Computed values

1. HfIr2Sc (P4/mmm): TM (remark: doubtful: it includes the strain energy of another functional's geometry) formation energy -0.92 eV/atom